Computed values

r2SCAN+rVV10 predicts that the reaction SiH2(NHtBu)2 → SiH2(NHtBu)* + NHtBu* (dissociative adsorption) on bare TiN(100) (1.16 nm² cell) (remark: its electronic state is in doubt; the saddle may be that of another motion) has a transition-state interatomic distance of the Si–N bond broken in the reaction of 3.53 Å and a lower limit of the transition-state imaginary frequency of 93 cm-1.

DFT-r2SCAN predicts that interstitial Be (Be_i) diffusion in W2C in #162 has a q_Bader(Be) at the transition state of 1.15 e, a μ(Be) at the transition state of 0 μ_B, a transition-state relaxation volume of 9.1 Å³, a shortest Be–W separation in the transition-state geometry of 2.05 Å and a shortest Be–C separation in the transition-state geometry of 2.66 Å.

DFT-HSE06 predicts that the F-Mg pair (F_O–Mg_Al) in theta-Al2O3 (charge +1, spin 1/2, on the O site with 3 Al at a mean 1.83 Å and the Al site with 6 O at a mean 1.93 Å, about C1 symmetry, nucleus: Mg with 5 O at 1.93 to 2.10 Å and 1 F at 2.13 Å, part of the defect, 2.1 Å from the atom with the most spin) (remark: HSE06, which gave the structure, may spread the hole too far; the isotropic part lacks core polarization) has a ²⁵Mg Fermi contact term a_iso of 2.07 MHz and a ²⁵Mg axial hyperfine parameter b (A∥ = a + 2b) of -0.27 MHz.

LAK on r2SCAN geometries predicts that an In atom (bonded to 5 O; to 6 O without the defect; 2.34 Å from the defect) at an O vacancy (charge 0; the missing O was bonded to 2 In and 2 Zn; nearest metals Zn at 1.6 Å, Zn at 1.7 Å, In at 2.0 Å, In at 2.3 Å and Ga at 3.3 Å) in non-crystalline In–Ga–Zn oxide with [In]:[Ga]:[Zn] = 5:1:3 (remark: such values missed their lab check, which had only other elements; a learned potential made the glass; the structure isn't a minimum in HSE06) has a ¹¹⁵In quadrupolar coupling constant C_Q of -159 MHz.

PW6B95-D3(BJ)//ωB97X-D3(BJ) gives the post-reaction complex of the gas-phase protolysis Pt(OH)F5 + H2O → Pt(OH)2F4 + HF (in the S = 1 spin state) (remark: not checked against measurements; strong spin-orbit coupling is left out) a ΔH(298 K) relative to separated reactants of -78.6 kJ/mol.

DFT-PBEsol gives the band of the symmetric Si-C stretch of CH3 bonded to Si (one mode per cell) at the reacting site after the step O-H* + SiMe3(NMe2) → O-SiMe3* + HNMe2 on GaAs(110), with one OH on each top Ga and one H on each top As (1.4 nm² cell) (remark: not checked against measurements; the product may have lower forms) an IR band intensity per simulation cell (electric field along the surface normal) of 0.0 km/mol.

DD-PBE0 on HSE06 geometries predicts that the Ge-C pair (Ge_C–C_i) in diamond (C) (spin-1/2 center with charge +1 and roughly C1 symmetry) has a total spin population on the C atoms of 0.99 electrons and a total spin population on the Ge atoms of 0.01 electrons.

r2SCAN+rVV10 predicts that the etch step (*N)(*O)2Si(OH) + H2O(g) + H2O(g) → (*O)2Si(OH)2 + *NH + H2O(g) (H2O breaking the Si-N back bond, with a second H2O as the proton's relay) on non-crystalline Si2N2O with functional groups at areal densities of 1.7 nm⁻² (NH2), 3.4 nm⁻² (OH) and 3.4 nm⁻² (NH) (Si center with bond distances of 1.62, 1.63 and 1.63 Å to O and 1.71 Å to N before reaction, 1.71 Å bond cleaved, 1.18 nm² simulation cell) (remark: this method missed its lab check on barriers; a higher saddle may lie on the way; a lower path may exist; its edge-sharing tetrahedra may be unusually reactive; one patch of a glass that a learned potential made; one site of one small amorphous model; the surface is metastable, as it has a lower form) has a barrier height ΔE‡ above the adsorbed pre-reaction complex of 1.90 eV, a transition state energy E_TS referenced to the free reactants of 0.29 eV and a backward activation energy E_a,b (adsorbed products as reference) of 1.31 eV.